Task: estimate the GFN1-xTB (tight binding) result for α-Si$_{3}$N$_{4}$ (+2.4% biaxial strain in the (0001) plane, other dimensions held) (remark: doubtful).
Answer: directional harmonic mean hole mass ⟨1/m$_{h}$*⟩⁻¹ 2.595 m0

Q: What does DFT (LDA) give for Ta$_{2}$LiNaO$_{6}$ (space group Fm$\bar{3}$m, No. 225) (remark: doubtful)?
A: The directional harmonic mean hole mass ⟨1/m$_{h}$*⟩⁻¹ is 1.599 m0.